Task: estimate the PBEsol result for the (010) surface plane of La4RuAu intermetallic in C2/c, No. 15 (thickness t = 12.7 Å).
Answer: E_vac − E_F 3.00 eV

Task: estimate the r2SCAN result for the (010) surface plane of niobium nickel germanide (NbNiGe) in Pnma, No. 62 (thickness t = 5.6 Å).
Answer: E_vac − E_F 4.65 eV

Task: estimate the BEEF-vdW result for Ti3AlC in Pm-3m.
Answer: electronic DOS in a window of about ±0.4 eV centered on the Fermi energy 0.708 states/eV per atom

Task: estimate the HSE06 result for Ti2ZnAl intermetallic in P4/mmm, No. 123.
Answer: electronic DOS in a window of about ±0.4 eV centered on the Fermi energy 0.689 states/eV per atom

Q: What does LDA give for a neutral As antisite on the B site (As_B) (next to 1 P) in B6P3AsSb2 in Cm, No. 8 (36-atom cell, μ_i = μ_i(pure element)) (remark: doubtful: it includes the strain energy of another functional's geometry)?
A: The defect formation enthalpy ΔH_f is 2.96 eV.

Q: What does r²SCAN+SOC give for Ti-site W (W_Ti) in titanium aluminum oxide (Ti6Al2O) in Fm-3m, No. 225 (substitution level 1/24) (remark: doubtful: it includes the strain energy of another functional's geometry)?
A: The ΔE_sub is 1.08 eV.

Task: estimate the HSE06 result for S-site Sb (Sb_S) (site 3 of 3) in wurtz-stannite Cu2HgSiS4 (substitution level 1/16).
Answer: theoretical largest gap near E_F 0.806 eV, theoretical ε(lowest unoccupied) − ε(highest occupied) 0.806 eV, net spin magnetization integrated over the cell 1 μ_B and largest local spin magnetic moment μ_spin 0.224 μ_B

Q: What does HSE06 give for AgTeI in C2/m, No. 12?
A: The theoretical band gap is 1.01 eV.

Q: What does PET-MAD-S 1.6 (machine-learned potential) give for the (11-20) surface plane of TiMo2 intermetallic in P-3m1, No. 164 (thickness t = 8.8 Å)?
A: The surface energy is 2.79 J/m².

Task: estimate the vdW-DF-cx result for ZrIrAs in Imm2 (remark: doubtful: it includes the strain energy of another functional's geometry).
Answer: formation energy -0.84 eV atom⁻¹

Task: estimate the LDA result for calcium silver gallium selenide (Ca2AgGaSe4) in I-42m, No. 121.
Answer: effective mass of electrons 0.19 m₀

Task: estimate the BEEF-vdW result for a neutral Zn-on-Ga antisite in ZnGaNO in Pmc21 (32-atom cell, from the pure elements) (remark: doubtful: it includes the strain energy of another functional's geometry).
Answer: defect formation enthalpy ΔH_f 2.44 eV

Q: What does HSE06 give for a neutral Pt vacancy (V_Pt) in PtPd3Ga4 intermetallic in R3, No. 146 (32 atoms/cell)?
A: The electronic DOS in a window of about ±0.4 eV centered on the Fermi energy is 0.239 states/eV per atom.

Task: estimate the PBEsol result for Mn2Zn5 in C2/c (remark: not the ground state).
Answer: isotropic aggregate V_P 4.644 km/s, transverse wave speed c_T in a polycrystalline solid 2.533 km/s and Debye temperature from elastic wave velocities 356.2 K

Q: What does HSE06 give for Al-site Au (Au_Al) in B2 IrAl (substitution level 1/16)?
A: The electronic DOS in a window of about ±0.4 eV centered on the Fermi energy is 0.101 states/eV per atom.

Task: estimate the r²SCAN+D3(BJ) result for Se-site Sb (Sb_Se) (site 4 of 5) in ordered W0.25Mo0.75S0.75Se1.25 in Pm, No. 6 (substitution level 1/10) (remark: doubtful: the moment doesn't fit the electron count, so bands are partly filled on this k-mesh).
Answer: net spin magnetization integrated over the cell 0.654 μ_B and largest local spin magnetic moment μ_spin 0.152 μ_B

Q: What does HSE06 give for a (10-10)-cut slab of beryllium nitride (Be3N2) (approximately 7 Å thick, with Mn on the outermost Be sites) (remark: doubtful: the result may owe much to the strain of another method's geometry)?
A: The electron affinity (EA) is 2.27 eV.

Q: What does HISS give for the (110) surface plane of Sc5MnCu4 intermetallic in P4/mmm, No. 123 (thickness t = 9.0 Å) (remark: doubtful: it includes the strain energy of another functional's geometry)?
A: The surface energy is 1.26 J/m².

Q: What does r²SCAN+SOC give for the (110) surface of Y2PtIn in P4/mmm (12.5 Å film)?
A: The E_vac − E_F is 3.42 eV.

Task: estimate the PBEsol result for O-site N (N_O) in titanium vanadium oxide (TiVO3) in R-3, No. 148 (substitution level 1/24) (remark: doubtful).
Answer: net spin magnetization integrated over the cell 0.140 μ_B and largest local spin magnetic moment μ_spin 1.493 μ_B

Q: What does PET-MAD-S 1.6+D3(BJ) (machine-learned potential) give for H3SBr in R3m, No. 160 (remark: doubtful: it relaxed to a cell whose proportions differ from the given one's by over 8%)?
A: The second-order elastic constant C44 is 10.25 GPa and the Poisson's ratio (Hill) is 0.274.

Q: What does r2SCAN give for the (110) surface plane of rock salt PbTe (thickness t = 6.8 Å)?
A: The surface energy is 0.50 J/m².

Task: estimate the PBEsol result for the (11-20) surface plane of beryllium zinc telluride (BeZnTe2) in P3m1, No. 156 (thickness t = 8.2 Å).
Answer: electron affinity (EA) 3.31 eV

Task: estimate the MACE-MPA-0+D3(BJ) (machine-learned potential) result for a neutral O vacancy (V_O) (site 1 of 6) in ordered Zr0.75Hf0.25O2 in Pmm2, No. 25 (24-atom cell, μ_i = μ_i(pure element)).
Answer: defect formation enthalpy ΔH_f 6.16 eV